Simulation summary

| Formula | Symmetry | Method | Result |
|---|---|---|---|
| Cu2Pd7La3 | R-3m | r²SCAN | absorptive part of the interband relative permittivity at 0.5 eV 72; absorptive part of the interband relative permittivity at 0.75 eV 46; absorptive part of the interband relative permittivity at 1 eV 31; absorptive part of the interband relative permittivity at 1.25 eV 31; absorptive part of the interband relative permittivity at 1.5 eV 30; absorptive part of the interband relative permittivity at 2 eV 22 |
| Zr7Sc | Fm-3m | r²SCAN | absorptive part of the interband relative permittivity at 0.5 eV 52; absorptive part of the interband relative permittivity at 0.75 eV 44; absorptive part of the interband relative permittivity at 1 eV 37; absorptive part of the interband relative permittivity at 1.25 eV 28; absorptive part of the interband relative permittivity at 1.5 eV 24; absorptive part of the interband relative permittivity at 2 eV 18 |
| PdIrZr6 | I4/mmm | r²SCAN | absorptive part of the interband relative permittivity at 0.5 eV 88; absorptive part of the interband relative permittivity at 0.75 eV 72; absorptive part of the interband relative permittivity at 1 eV 46; absorptive part of the interband relative permittivity at 1.25 eV 40; absorptive part of the interband relative permittivity at 1.5 eV 35; absorptive part of the interband relative permittivity at 2 eV 24 |
| Sn3AlZr5 | P6_3/mcm | r²SCAN | absorptive part of the interband relative permittivity at 3 eV 14; absorptive part of the interband relative permittivity at 5 eV 11 |
| La4GaSe3 | Pm-3m | r2SCAN+rVV10 | absorptive part of the interband relative permittivity at 3 eV 5.2; absorptive part of the interband relative permittivity at 5 eV 9.4 |
| Y4Ni2InGe4 | C2/m | r²SCAN | absorptive part of the interband relative permittivity at 0.5 eV 31; absorptive part of the interband relative permittivity at 0.75 eV 25; absorptive part of the interband relative permittivity at 1 eV 26; absorptive part of the interband relative permittivity at 1.25 eV 25; absorptive part of the interband relative permittivity at 1.5 eV 23; absorptive part of the interband relative permittivity at 2 eV 21 |
| Rh3DySi2 | P6/mmm | r²SCAN | absorptive part of the interband relative permittivity at 3 eV 8.9; absorptive part of the interband relative permittivity at 5 eV 6.9 |
| Zr5W | Cm | r²SCAN | absorptive part of the interband relative permittivity at 0.5 eV 119; absorptive part of the interband relative permittivity at 0.75 eV 68; absorptive part of the interband relative permittivity at 1 eV 41; absorptive part of the interband relative permittivity at 1.25 eV 31; absorptive part of the interband relative permittivity at 1.5 eV 25; absorptive part of the interband relative permittivity at 2 eV 19 |
| AgPt5 | P4/mmm | r²SCAN | absorptive part of the interband relative permittivity at 0.5 eV 162; absorptive part of the interband relative permittivity at 0.75 eV 87; absorptive part of the interband relative permittivity at 1 eV 53; absorptive part of the interband relative permittivity at 1.25 eV 41; absorptive part of the interband relative permittivity at 1.5 eV 32; absorptive part of the interband relative permittivity at 2 eV 20 |
| Mo4WV3 | P4/mmm | r²SCAN | absorptive part of the interband relative permittivity at 3 eV 21; absorptive part of the interband relative permittivity at 5 eV 16 |
| Al4MnCr | P4/mmm | r²SCAN | absorptive part of the interband relative permittivity at 3 eV 24; absorptive part of the interband relative permittivity at 5 eV 12 |
| Ni3Sc2Ge | P6_3/mmc | r²SCAN | absorptive part of the interband relative permittivity at 3 eV 13; absorptive part of the interband relative permittivity at 5 eV 6.4 |
| RuNiYSi2 | I-4m2 | r²SCAN | absorptive part of the interband relative permittivity at 3 eV 9.9; absorptive part of the interband relative permittivity at 5 eV 6.9 |
| Ir2AuGa2 | P4/mbm | r²SCAN | absorptive part of the interband relative permittivity at 3 eV 8.9; absorptive part of the interband relative permittivity at 5 eV 9.8 |
| GaMnCrC | P6_3mc | r²SCAN | absorptive part of the interband relative permittivity at 3 eV 15; absorptive part of the interband relative permittivity at 5 eV 15 |
| Zn3Y | Cmcm | r²SCAN | absorptive part of the interband relative permittivity at 0.5 eV 73; absorptive part of the interband relative permittivity at 0.75 eV 65; absorptive part of the interband relative permittivity at 1 eV 48; absorptive part of the interband relative permittivity at 1.25 eV 31; absorptive part of the interband relative permittivity at 1.5 eV 22; absorptive part of the interband relative permittivity at 2 eV 13 |
| V2TiSi6 | C222 | r²SCAN | absorptive part of the interband relative permittivity at 0.5 eV 46; absorptive part of the interband relative permittivity at 0.75 eV 26; absorptive part of the interband relative permittivity at 1 eV 21; absorptive part of the interband relative permittivity at 1.25 eV 18; absorptive part of the interband relative permittivity at 1.5 eV 16; absorptive part of the interband relative permittivity at 2 eV 24 |
| AlTa6Ge | Pm-3 | r²SCAN | absorptive part of the interband relative permittivity at 0.5 eV 77; absorptive part of the interband relative permittivity at 0.75 eV 52; absorptive part of the interband relative permittivity at 1 eV 23; absorptive part of the interband relative permittivity at 1.25 eV 23; absorptive part of the interband relative permittivity at 1.5 eV 30; absorptive part of the interband relative permittivity at 2 eV 26 |
| Y2Pt3GaSn4 | P-4m2 | r²SCAN | absorptive part of the interband relative permittivity at 0.5 eV 38; absorptive part of the interband relative permittivity at 0.75 eV 29; absorptive part of the interband relative permittivity at 1 eV 24; absorptive part of the interband relative permittivity at 1.25 eV 21; absorptive part of the interband relative permittivity at 1.5 eV 27; absorptive part of the interband relative permittivity at 2 eV 21 |
| A15 AuZr3 | - | r²SCAN | absorptive part of the interband relative permittivity at 3 eV 11; absorptive part of the interband relative permittivity at 5 eV 7.3 |
| PdCa2SrBa | P4/mmm | r²SCAN | absorptive part of the interband relative permittivity at 3 eV 3.9; absorptive part of the interband relative permittivity at 5 eV 2.2 |
| AuPdCa | Imma | r²SCAN | absorptive part of the interband relative permittivity at 0.5 eV 36; absorptive part of the interband relative permittivity at 0.75 eV 62; absorptive part of the interband relative permittivity at 1 eV 37; absorptive part of the interband relative permittivity at 1.25 eV 34; absorptive part of the interband relative permittivity at 1.5 eV 27; absorptive part of the interband relative permittivity at 2 eV 15 |
| TaTi2Te6 | C2/m | r2SCAN+rVV10 | absorptive part of the interband relative permittivity at 0.5 eV 27; absorptive part of the interband relative permittivity at 0.75 eV 23; absorptive part of the interband relative permittivity at 1 eV 20; absorptive part of the interband relative permittivity at 1.25 eV 15; absorptive part of the interband relative permittivity at 1.5 eV 10; absorptive part of the interband relative permittivity at 2 eV 6.3 |
| Ga6InMg2 | Immm | r²SCAN | absorptive part of the interband relative permittivity at 0.5 eV 69; absorptive part of the interband relative permittivity at 0.75 eV 50; absorptive part of the interband relative permittivity at 1 eV 52; absorptive part of the interband relative permittivity at 1.25 eV 43; absorptive part of the interband relative permittivity at 1.5 eV 44; absorptive part of the interband relative permittivity at 2 eV 37 |